Simulation summary

LDA predicts that Zr₆Ni₂ON (C2/m) (remark: doubtful: it includes the strain energy of another functional's geometry) has a Zr₃NiO–Zr₃NiN mixing energy (Cmcm endmembers as reference) of -5.239 meV atom⁻¹.